Computed values

formula	case	method	remark	energetically favored charge state across the whole bandgap of monolayer (ML) WS2 [e]
hydrogen interstitial (H_i) in the vicinity of the monolayer WS2/a-HfO2 interface	5.6 Å into the amorphous HfO2 from interface 2, bonded to 1 O at charge +1, bonded to 3 Hf at charge -1	HISS	one site in one model; shallow levels aren't counted; its depth differs with its charge	1